DFT results

## amorphous InGaZnO4 of low density (4.75 g/cm³), O atom (bonded to 2 Ga and 1 Zn at 1.81 to 1.97 Å), defect-free, quenched sample 7
r2SCAN with semicore states results
remark: such values missed their lab check; a learned potential made the glass
quadrupole coupling C_Q of ¹⁷O: 4.71 MHz